First-principles data

LAK with a full core hole on r2SCAN geometries predicts that an O atom (neighbours Ga at 1.89 Å (which has 5 O), In at 2.02 Å (6 O), In at 2.19 Å (5 O)) in amorphous indium-gallium oxide (1:1 In:Ga) (undefected host, quenched structure no. 1, broadening width 1 eV, energies corrected to reproduce the experimental peak in ZnO) (remark: not checked against measurements; a learned potential made the glass) has a σ_peak (O K-edge absorption, 1st of 4 peaks) of 1.02 Mb, a σ_abs at O K-edge peak 2 of 4 of 0.55 Mb, a maximum cross-section of the 3rd of 4 peaks in the O K-edge absorption spectrum of 0.58 Mb and an absolute height of the 4th of 4 oxygen K-edge XAS peaks of 0.64 Mb.

r2SCAN+rVV10 predicts that the reaction Si-N + NH3 → Si-NH2 + H-N of one molecule with one Si-N bond in hydrogenated amorphous silicon carbonitride (SiCN:H) with 39% H (modelled as Si36N22C28H54) (at one 1.77 Å bond picked for a low transition state, with the attacked Si bonded to 2 N and 2 C, and the leaving N to 1 H and 2 Si at angles of 116° and 118° to the bond, at the transition state) (remark: the glass is a bond-switching model) has an imaginary normal-mode frequency with the remainder of the glass matrix immobilized of 1265 1/cm, an internuclear distance r between the attacked silicon and the leaving nitrogen of 2.01 angstrom, an interatomic distance from the attacked Si center to the N of the reacting molecule of 1.93 angstrom, a N–H distance (N from the molecule, H the transferred atom) of 1.30 angstrom and a r(leaving N···transferred H) of 1.28 angstrom.

r2SCAN+rVV10 gives a surface O atom (bonded to Si, and to Hf of the adsorbate; 0.3 Å below the adsorbate-free surface's top heavy atom) beside the adsorbed product of the step O-Hf(NEt2)3* + H2O → O-Hf(NEt2)2(OH)* + HNEt2 (earlier: Hf(NEt2)4 binds at O-H and loses NEt2 as HNEt2) on α-cristobalite SiO2(101) with 4.9 Q³ silanols/nm² (θ = 0.61 nm⁻²) (remark: the product may have lower forms) an interatomic distance between bonded O and Si atoms of 1.59 angstrom and a surface–adsorbate O–Hf bond length of 1.98 angstrom.

r2SCAN+rVV10 predicts that the removal of one surface atom as CuCl2(g) on Cl adsorbed on clean Cu(110), coverage 11.2 nm⁻² (0.72 nm^2 surface supercell) (remark: not checked against measurements; a rebuilt layer, which a real surface needn't reach; an upper bound) has a removal energy of the most easily removed site found, with surface species providing any ligands of 1.54 eV.

optB88-vdW//r2SCAN+rVV10 gives MoCl5 adsorbed on a full inhibitor layer of hexafluoroacetylacetone (enol) (bound by Hhfac → C5HO2F6* + ½ H2; 2.8 per nm²) on clean (100)-oriented TiN surface (simulation cell cross-section 1.78 nm²) (remark: not checked against measurements; the adsorbed precursor is ionized, so this holds only at about one per cell) an E_ads of the molecule (negative = bound) of -0.82 eV.

ωB97M-V//ωB97X-D3(BJ) gives the gas-phase dissociation WF6(SMe2)⁻ (in loosely held pieces) → WF5(SMe2) + F⁻ (remark: not checked against measurements) a dissociation energy at 0 K of 3.78 eV.

DFT-r2SCAN gives the Σ21 (4-21)[11-2] symmetric tilt grain boundary in rock-salt TaC (remark: not checked against measurements) an excess energy of the grain boundary per unit area of 2.604 J/m² and an interfacial excess volume per unit area of 0.45 angstrom.

harmonic transition-state theory on optB88-vdW//rev-vdW-DF2 predicts that the reaction CH3CHCHC* → CH2CHCHC* + H* on Rh(111) (remark: the same calculation in rev-vdW-DF2 missed its lab check on barriers) has a log10 of the forward rate constant in s⁻¹ at 200 °C of 8.0, a log10 of the forward rate constant in s⁻¹ at 300 °C of 8.8, a log10 of the forward rate constant in s⁻¹ at 400 °C of 9.4 and a common logarithm of the rate constant of the back reaction in s⁻¹ per site, at 300 °C and unit coverages of 6.2.

rev-vdW-DF2//r2SCAN+rVV10 gives the reaction Si-H* + AsH3 → Si-AsH2* + H2 on Si(100)-(2×1):H with one H per dimer atom (simulation cell cross-section 1.18 nm²) (remark: not checked against measurements) a reaction energy before product desorption, relative to the separated reactants of -0.47 eV, an overall reaction energy, separated reactants to separated products of -0.44 eV and a gaseous product desorption energy of 0.03 eV.

LAK on r2SCAN geometries predicts that an In atom (bonded to 5 O at 2.04 to 2.30 Å) in amorphous InGaZnO4 of low density (5.53 g/cm³) (defect-free, quenched sample 1) (remark: such values missed their lab check, which had only other elements; a learned potential made the glass) has a ¹¹⁵In C_Q of -281 MHz.

optB86b-vdW predicts that a bilayer of WSSe (S-W-Se from the bottom) on MoSSe (Se-Mo-S from the bottom) sliding from AbA BcB to AbA CaC stacking (site order bottom to top, uppercase = anion, coherently strained layers) (remark: not checked against measurements) has a lattice parameter of 3.229 angstrom, an electrostatic potential step change (top − bottom, in vacuum) of 140.0 mV and a half the magnitude of the change in 2D out-of-plane polarization on switching of 0.620 pC/m.

DFT-PBEsol predicts that a 5-atom Ru cluster on θ-TaN(0001) with a full layer of NH in the sites of the next N (most favorable adsorption geometry found, cluster unreacted with the surface) (remark: the same calculation in r2SCAN+rVV10 missed its lab check; an idealized termination) has an average adatom–adatom binding energy per atom of the cluster, isolated-adatom reference (positive = attractive) of 1.23 eV, a ΔE per atom relative to bulk metal of 2.87 eV and a binding energy per atom relative to free atoms (positive = bound) of 4.89 eV.

HISS + transition-state theory with a kT/h prefactor predicts that a regular O atom near the interface of amorphous Al2O3 on amorphous InGaZn4O7 (6.7 Å into the amorphous InGaZn4O7 from interface 2, total charge +1, reaction: O-H → H on another O, sought towards the channel's middle) (remark: one path at one site in one model; not checked against measurements) has a log₁₀ of the forward reaction rate (s⁻¹) including zero-point energy at 125 °C of 5.5 and a log₁₀ of the forward reaction rate (s⁻¹) including zero-point energy at 400 °C of 8.8.

ωB97M(2)//PBE0-D3(BJ) predicts that the gas-phase reaction TiMeCl3 → TiMeCl2 + Cl has a ΔH_diss(298 K) of the bond of 413.4 kJ mol⁻¹.

DFT-r2SCAN gives Cu at the Ir/β-Si3N4 coincidence phase boundary, (111) plane of Ir against (0001) plane of β-Si3N4 (area per solute 1.60 nm², supercell with 25:3 surface cells, rotation angle 30°, in-plane strains in Si3N4 of 3.2% and 3.2%) (remark: this method missed its lab check; an idealized interface, with no sites tried inside the Si3N4; may not be fully relaxed; includes a transfer of charge that parted faces wouldn't have) a ΔW_sep per solute atom (Rice-Wang), solute on the Si3N4 fracture surface, negative for embrittlement of 1.16 eV and a ΔW_sep/A, solute on the Si3N4 fracture surface of 0.12 J/m².

DFT-PBEsol gives HfO2 with the monoclinic P21/c structure, Mg acceptors on 3.12% of the cation sublattice, O-site vacancies (1.56%) providing charge compensation (in-plane cell vectors of the polar phase's (111) plane scaled by -3% biaxial strain, own orientation of lowest energy, one special quasi-random Hf31MgO63 cell) (remark: not checked against measurements; the monoclinic phase is strongly distorted) an εr^S (static, mean) of 20.1, a static permittivity normal to the film at fixed strain, with its long axis at about 55° to the film's normal, its twofold axis at about 55° to the film's normal and the normal within its acute angle of 19.9, a tr(ε∞)/3 of 4.89, a lowest principal static dielectric constant at constant strain of 15.7, an intermediate principal static dielectric constant (strain-clamped) of 19.5 and a highest principal static relative permittivity at constant strain of 25.2.